rev-vdW-DF2 predicts that Ru(CO)2 adsorbed on Ru/Si-terminated CsCl-type RuSi(110) precovered with 8.2 SiCl per nm² (simulation cell of 0.97 nm² in the surface plane) (remark: the surface itself rearranges; the layer rearranges into a higher form than its reference, and a lower one may exist; the layer has a lower arrangement that the search missed; the search may have missed a lower arrangement of the layer; the layer is metastable) has a shortest Ru-Si distance (adsorbate Ru, surface Si) of 2.45 angstrom, a nearest-neighbor distance from adsorbate Ru to surface Ru of 2.79 angstrom, a shortest C-Ru distance (adsorbate C, surface Ru) of 2.09 angstrom, a r_max(Ru–C), adsorbate-internal bonds of 2.01 angstrom and a r_max(C–O), adsorbate-internal bonds of 1.18 angstrom.